Simulation summary

CdZn4Te5 [P3m1]
functional: r2SCAN
electron effective mass: 0.11 m0